formula  space group  theory  remark  result  expt.
BiTiBO5  No. 15  r²SCAN  -  m*_h,b 0.74 m_e; hole effective mass m_h* at 12° from the (100) normal 1.0 m_e; hole mass 12° off the c-axis 2.6 m_e  -
Ba2CmTaO6  No. 148  r²SCAN  -  Cm-site μ_spin magnitude (incl. SO coupling) 6.15 μB  -
TiSb3(PO4)6  No. 146  r²SCAN+U  -  electron mass m* in the basal (ab) plane 3.3 m_e; effective electron mass in the c direction 6.7 m_e  -
LaBiZnFeO6  No. 7  r²SCAN+U  -  n(La 5d) per atom summed over filled states 1.2; mean energy of the filled lanthanum 5d states measured from the valence band edge -3.61 eV; n(La 4f) per atom summed over filled states 0.2; mean energy of the filled lanthanum 4f states measured from the valence band edge -2.66 eV; n(Bi 6s) per atom summed over filled states 1.5; mean energy of the filled bismuth 6s states measured from the valence band edge -8.82 eV  -
CaYPdGa  No. 38  r²SCAN  -  distance between the nearest palladium and gallium atoms 2.70 angstrom; distance between the nearest yttrium and gallium atoms 3.03 angstrom; distance between the nearest calcium and gallium atoms 3.05 angstrom  -
Ti3NiRh2GaAl2  No. 38  r²SCAN  -  gallium electric field gradient (V_zz) 5.37 ×10²¹ V/m²; EFG asymmetry (Ga) 0.15; Ga quadrupolar coupling constant C_Q (absolute value) 22.2 MHz; highest ν_NQR(Ga) 11.1 MHz; aluminum electric field gradient (V_zz) 1.41 ×10²¹ V/m²; EFG asymmetry (Al) 0.18  -
CaSn2Te3  No. 164  r²SCAN+rVV10 shifted to the HSE06 gap  -  calculated onset energy in excess of the band gap E_g 0.22 eV; direct absorption onset at α = 10 μm⁻¹ 1.68 eV; 589 nm absorption coefficient due to k-conserving transitions 32 per μm; ideal solar cell efficiency for a 0.5 μm thick absorber with direct absorption only 25.1 %  -
Sn3Sb  No. 123  r²SCAN+rVV10  -  average volume per atom 28.3 Å³/atom  -
Y2ScIr2  C2/m  r²SCAN  metallic, and in good metals electrons carry most of the heat  bulk/shear modulus ratio 3.60; compressional wave velocity 3.97 km/s; transverse wave speed c_T 1.79 km/s; average sound speed v_avg 2.02 km/s; T_D 215 K; minimum lattice contribution to the thermal conductivity 0.54 W/mK  -
C6H34B20N2O2  No. 2  r²SCAN+rVV10  -  electron density-of-states effective mass 13 m_e; electron effective density of states (Nc) at 300 K 1.2e+21 cm^-3; energy separation between the two lowest conduction bands 0.93 eV; hole effective mass m_p* 19 m_e; hole density-of-states effective mass 10 m_e; effective density of states at the valence band edge at 300 K 8.2e+20 cm^-3  -
Heusler Ni2HfAl  -  r²SCAN  -  intensity reflection coefficient at 450 nm 37 %; intensity reflection coefficient at 550 nm 47 %; intensity reflection coefficient at 633 nm 34 %; intensity reflection coefficient at 650 nm 33 %  -
Au4GaSn  C2/m  r²SCAN  -  intensity reflection coefficient at 450 nm 68 %; intensity reflection coefficient at 550 nm 69 %; intensity reflection coefficient at 633 nm 69 %; intensity reflection coefficient at 650 nm 70 %  -
Sc4ZrIn  No. 47  r²SCAN  -  resistivity–mean free path product along the worst axis 29.3 ×10⁻¹⁶ Ω m²; degree of spin polarization of the current -10 %  -
Hf4ZnC2As  No. 187  r²SCAN  -  CIE L* 68; CIELAB red-green coordinate a* -4; CIELAB b* 0.00; C* value in CIELAB color space 4  -
FeRhPd2  No. 59  r²SCAN  -  resistivity–mean free path product along the worst axis 13.7 ×10⁻¹⁶ Ω m²; degree of spin polarization of the current 56 %  -
KLiMoCl6  No. 9  r²SCAN+U+rVV10  -  calculated min. direct gap 1.26 eV  -
Zr3Fe2In3  P-62m  r²SCAN  -  intensity reflection coefficient at 450 nm 50 %; intensity reflection coefficient at 550 nm 50 %; intensity reflection coefficient at 633 nm 53 %; intensity reflection coefficient at 650 nm 53 %  -
SrCdPF  No. 129  r²SCAN shifted to the HSE06 gap  -  calculated onset energy in excess of the band gap E_g 0.03 eV; direct absorption onset at α = 10 μm⁻¹ 2.78 eV; 589 nm absorption coefficient due to k-conserving transitions 1.8 per μm; ideal solar cell efficiency for a 0.5 μm thick absorber with direct absorption only 20.9 %  -
Ti2Ni3In2  No. 166  r²SCAN  -  Fermi-level DOS projected onto Ti 3d orbitals (per eV per Ti atom) 0.57; Fermi-level DOS projected onto Ni 3d orbitals (per eV per Ni atom) 0.39; Fermi-level DOS projected onto In 5s orbitals (per eV per In atom) 0.075; Fermi-level DOS projected onto In 5p orbitals (per eV per In atom) 0.096  -
Y5Sb4Te  No. 87  r²SCAN+rVV10  -  average volume per atom 29.4 Å³/atom  -
Cu2CdI4  No. 111  r²SCAN+rVV10 shifted to the HSE06 gap  -  long-wavelength index of refraction 2.22; ion-clamped dielectric constant 4.91; n at 589 nm 2.35; zero-frequency electronic birefringence Δn(0) 0.009; Δn at 589 nm 0.006; direct absorption onset at α = 1 μm⁻¹ 2.46 eV  -
InGa2Br8  No. 12  r²SCAN+rVV10  -  heat of formation -0.87 eV/atom  -
MnSb2O6  P-31m  r²SCAN+U  -  θ_CW -19 K  Curie-Weiss temperature = -17 K (metastable trigonal P31m, approximate, fit over 200-300 K, Curie-Weiss fit)
Co3Si  No. 225  r²SCAN  -  net magnetic moment μ 1.07 μ_B/atom  -
Hf3Co2Cu  No. 123  r²SCAN  -  Fermi-level density of states g(E_F) in the presence of SOC 0.50 per eV per atom; cohesive energy with SOC 5.51 eV/atom  -
TiNi2Ir  P4/mmm  r²SCAN  -  average volume per atom 12.5 Å³/atom  -
CaMgCrO4F  No. 15  r²SCAN+U  -  effective mass of electrons along the crystallographic b axis 4.3 m_e; a-axis electron effective mass 8.1 m_e; m_e* (⊥ ab) 26 m_e  -
Y4CoBi  No. 14  r²SCAN  -  total spin magnetization with SOC 1.86 μB per formula unit  -
CmBr3  No. 63  r²SCAN+rVV10  -  formation energy relative to the convex hull 0.0 meV/atom; cohesive energy per atom 4.20 eV/atom; ρ 6.92 g cm⁻³; total magnetic moment 0.00 μB per formula unit; E_form (SOC) -2.032 eV/atom  -
CsMn(NO2)3  No. 146  r²SCAN+U  -  net magnetic moment μ 0.00 μ_B/atom  -
RbBaTaO4  No. 11  r²SCAN+rVV10  -  m*_h,b 5.8 m_e; hole effective mass along the a axis 23 m_e  -
YAlSe3  Pm  r²SCAN+rVV10  -  C11 46.8 GPa; C12 11.8 GPa; C13 19.5 GPa; C22 102 GPa; C23 13.6 GPa; C33 69.7 GPa  -